Calculated properties

orthorhombic Ag3Sn / r²SCAN, from the Fermi surface / mean intraband plasma frequency 6.50 eV
CuRh2Se4 (Fd-3m) / r²SCAN+rVV10, from the Fermi surface / mean intraband plasma frequency 1.93 eV
ordered Hf0.75Zr0.25N (R-3m) / r²SCAN, from the Fermi surface / mean intraband plasma frequency 8.00 eV
Sc3Sb2Se (Immm) / r²SCAN+rVV10, from the Fermi surface / mean intraband plasma frequency 3.65 eV
hexagonal barium titanium selenide / r²SCAN+rVV10, from the Fermi surface / mean intraband plasma frequency 1.32 eV
ZrGeSi (Cmcm) / r²SCAN, from the Fermi surface / mean intraband plasma frequency 3.30 eV
MgCd (Pm-3m) / r²SCAN+rVV10, from the Fermi surface / mean intraband plasma frequency 8.50 eV
CrB-type ZrAl / r²SCAN, from the Fermi surface / mean intraband plasma frequency 4.50 eV